{"formula": "freestanding Hf0.5Zr0.5O2 membrane with (011) faces and 10 cation layers, derived from the monoclinic P21/c polymorph", "case": "Hf planes alternating with Zr planes, no capping or adsorbates", "xc": "r2SCAN+rVV10", "remark": "not checked against measurements; the k-mesh can miss a band edge", "E_vac − E_CBM(bulk) averaged over both faces [eV]": 2.05}
{"formula": "isolated HfO2(011) slab of 5 cation layers cleaved from the bulk polar orthorhombic Pmn21 phase", "case": "indexed on a 3.4 × 5.1 × 3.8 Å cell, 1×2 cell, with 1 × (O²⁻ added on the positive face and O²⁻ taken off on the negative face) per 87 Å² cell", "xc": "r2SCAN+rVV10", "remark": "not checked against measurements; it may have no barrier to the lower form; only metastable; the k-mesh can miss a band edge", "electron affinity of the P+ face measured from the bulk EC [eV]": 3.01, "depth of the bulk conduction band minimum below the vacuum level of the negative polar face [eV]": 3.55}
{"formula": "isolated slab with 8 metal-atom layers built from bulk ferroelectric Pca21 ZrO2 in the (110) orientation", "case": "polar axis along c, 3 O replaced by NH on each surface per 37 Å² cell", "xc": "HSE06 on r2SCAN+rVV10 geometries", "remark": "not checked against measurements; sensitive to the arrangement of H; the k-mesh can miss a band edge", "bulk-based electron affinity of the surface with the higher vacuum level [eV]": 1.25, "EA (bulk band edge, lower-vacuum-level surface) [eV]": 0.72}